Simulation summary

At the HSE06 level, the (010) surface of Mg₃LaY₂Ir₃ [Amm2] (6.3 Å thin film) shows a computed bandgap energy of 0.00 eV.
According to rVV10, a freestanding sheet of PtSe₂ [R-3m] (1 monolayer) has a computed bandgap energy of 1.23 eV. Experimentally, PtSe2 (1T, P-3m1) has a band gap of 1.79 eV (monolayer, scanning tunneling spectroscopy).
At the PBEsol+D3 level, the (010) surface of SrCaAuZn [Amm2] (8.6 Å thin film) shows a computed bandgap energy of 0.00 eV.
At the HSE06 level, the (10-10) surface of Hf₂ZrC₂N [P-3m1] (11.3 Å thin film) shows a computed bandgap energy of 0.00 eV.
According to HSE06, Cr₄AuGaC₂ [P-6m2] has a computed bandgap energy of 0.00 eV.
At the r²SCAN+D3(BJ) level, In4Ga2Te3Se3 [Cm] shows a computed bandgap energy of 0.64 eV.
At the HSE06 level, Pt₂Co₅Cu [Cmmm] (remark: doubtful: it relaxed to a cell whose proportions differ from the given one's by over 8%) shows a computed bandgap energy of 0.00 eV.
At the HISS level, the (10-10) surface of Co₃Pd [P6₃/mmc] (8.9 Å thin film) shows a computed bandgap energy of 0.00 eV.
At the HISS level, the (100) surface of Pb2CdS3 [Imm2] (10.6 Å film) shows a computed bandgap energy of 0.91 eV.
At the PBEsol level, the (100) surface of MgPt2In [I4/mmm] (8.3 Å film) shows a computed bandgap energy of 0.00 eV.
At the MS-PBEl level, the (11-20) surface of CdSnAsSb [R3m] (6.7 Å thin film) shows a computed bandgap energy of 0.00 eV.
According to N12, the (001) surface of Pb₅SSe₄ [I4/m] (12.1 Å thin film) has a computed bandgap energy of 1.21 eV.